Computed values

Compound; Case; Functional; Remark; Intensity-weighted mean harmonic frequency [cm^-1]
hydroxylated monoclinic ZrO2(001) slab carrying 7.5 bridging OH groups per square nanometer; band of the O-H stretch of OH bonded to two Zr (4 modes per cell), 1.1 nm² surface cell; PBEsol; such values missed their lab check in r2SCAN+rVV10; 3703